DFT results

According to TASK, H interstitial near the amorphous Al₂O₃/amorphous InGaZn₄O₇ interface (site in a-Al₂O₃ at 4.0 Å from interface no. 1, bound to 1 O in the +1 state and to 2 Al in the -1 state) (remark: one site in one model; shallow levels aren't counted) has a most stable charge state over the full E_F range of the a-InGaZn₄O₇ bandgap of 1 e.
At the HISS level, O vacancy in the vicinity of the a-InGaZn₄O₇/a-HfO₂ interface (0.1 Å from interface 2 in a-InGaZn₄O₇, coordinated by 2 Hf and 1 Zn) (remark: one site in one model; shallow levels aren't counted; a lower structure may be missing) shows a most stable charge state over the full E_F range of the a-InGaZn₄O₇ bandgap of 2 e.